1. W2IrPt (Pmm2, #25), 3/3 superlattice: r²SCAN-L density of states within about 0.4 eV of the Fermi level 0.545 states/eV per atom
2. In2Au4BiSb (Amm2, #38), 2/2 superlattice: BEEF-vdW density of states within about 0.4 eV of the Fermi level 0.413 states/eV per atom
3. PtAuAg2 (R3m, #160): r2SCAN density of states within about 0.4 eV of the Fermi level 0.339 states/eV per atom
4. LaCuAuGaGe (Imm2, #44), 1/1 superlattice: BLYP density of states within about 0.4 eV of the Fermi level 0.378 states/eV per atom
5. Zr2PdPtCu2In2 (P-4m2, #115), 1/1 superlattice: LDA density of states within about 0.4 eV of the Fermi level 0.436 states/eV per atom
6. Cr3Mo3Ge2 (R-3, #148), 2/2 superlattice: PBEsol density of states within about 0.4 eV of the Fermi level 0.670 states/eV per atom, shear modulus (Hill average) 130.4 GPa, Young's modulus (Hill average) 333.5 GPa, Poisson's ratio (Hill average) 0.279, longitudinal speed of sound in a polycrystal 6.798 km/s, transverse speed of sound in a polycrystal 3.763 km/s
7. V2B3 (Cmcm): AM05 density of states within about 0.4 eV of the Fermi level 0.395 states/eV per atom
8. CrFe2Co (I-4m2): vdW-DF2 density of states within about 0.4 eV of the Fermi level 1.361 states/eV per atom, spin polarisation near the Fermi level -6.52 %, largest spin moment on one atom 0.571 μB
9. HfVSe4 (P-3m1, #164), 2/2 superlattice: r²SCAN+SOC density of states within about 0.4 eV of the Fermi level 0.405 states/eV per atom, largest spin moment on one atom 1.454 μB, largest orbital moment on one atom, in size 0.034 μB
10. Zr2TiSnS2Se6 (Cm, #8), 1/1 superlattice: rVV10 density of states within about 0.4 eV of the Fermi level 0.227 states/eV per atom
11. L12 PtCo3: PBEsol density of states within about 0.4 eV of the Fermi level 1.172 states/eV per atom, spin polarisation near the Fermi level -56.61 %, largest spin moment on one atom 1.729 μB
12. niobium subcarbide (Nb2C) (P-3m1, #164): rSCAN density of states within about 0.4 eV of the Fermi level 0.433 states/eV per atom
13. Co2NiCuAl2In2 (Pmm2, #25), 1/1 superlattice: r2SCAN density of states within about 0.4 eV of the Fermi level 0.390 states/eV per atom, spin polarisation near the Fermi level -16.88 %, largest spin moment on one atom 1.035 μB
14. TaCuNiPd (Pmm2, #25), 2/2 superlattice: r2SCAN density of states within about 0.4 eV of the Fermi level 0.550 states/eV per atom
15. CrFeIrPt (Pmm2, #25), 1/1 superlattice: r2SCAN (remark: not the ground state) density of states within about 0.4 eV of the Fermi level 0.892 states/eV per atom, spin polarisation near the Fermi level 20.46 %, largest spin moment on one atom 3.323 μB
16. WNbS4 (P-6m2, #187): rSCAN density of states within about 0.4 eV of the Fermi level 0.369 states/eV per atom